Calculated properties

Si(100)-(2×1), with one H on each dimer atom, etch step (*Si)2(*SiH)SiH + HF(g) + NH3(g) → (*Si)2(*SiH)SiF + H2(g) + NH3(g) (HF replacing H, with NH3 as the proton's relay), 1.18 nm² cell | ωB97M-V//r2SCAN+rVV10 (remark: not checked against measurements) | co-adsorption energy of both molecules before reaction (negative if bound) -0.88 eV | reaction energy (from the separated reactants to the separated products) -0.94 eV | reaction energy (from the separated reactants to the adsorbed products, before desorption) -1.40 eV | desorption energy of both gaseous products 0.46 eV
α-quartz SiO₂(0001) with 9.7 Q2 silanols (OH groups) per nm², etch step (*O)SiF3 + HF(g) + H2O(g) → *OH + H2O(g) + SiF4(g) (HF breaking the last Si-O back bond, with H2O as the proton's relay; once the site has reacted with 1 HF), 1.44 nm² surface cell | r2SCAN+rVV10 (remark: not checked against measurements) | co-adsorption energy of both molecules before reaction (negative if bound) -1.20 eV | reaction energy (from the separated reactants to the separated products) -0.22 eV | reaction energy (from the separated reactants to the adsorbed products, before desorption) -0.84 eV | desorption energy of both gaseous products 0.62 eV
β-Si₃N₄(0001) slab capped with 6.0 NH₂/nm² and 6.0 NH/nm², etch step (*N)2(*NH)SiH + HF(g) + H2O(g) → (*N)2SiHF···*NH2 + H2O(g) (HF adding across the Si-N back bond (to *NH), with H2O as the proton's relay), 1.50 nm² surface cell | RPBE//r2SCAN+rVV10 (remark: not checked against measurements) | co-adsorption energy of both molecules before reaction (negative if bound) -0.46 eV | reaction energy (from the separated reactants to the separated products) 0.37 eV | reaction energy (from the separated reactants to the adsorbed products, before desorption) 0.18 eV | desorption energy of the gaseous product 0.19 eV